PET-OMAD-S (machine-learned potential) predicts that CsCl (F4̄3m) has an energy per atom referenced to the CsCl-type structure of 81.78 meV atom⁻¹.